With TASK, we obtain for N_O defect near the interface between amorphous Al₂O₃ and the amorphous InGa₃Zn₂O₈ beneath it (1.2 Å into the amorphous Al2O3 from interface 1, at a site bonded to 2 Al + 1 Ga) (remark: one site in one model; a metastable level in HSE06; the glass itself may hold the carrier; not converged with the cell's size; the same calculation in HSE06 missed its lab check) a transition level above valence band of amorphous InGa3Zn2O8 (+2/+1) of 0.55 eV.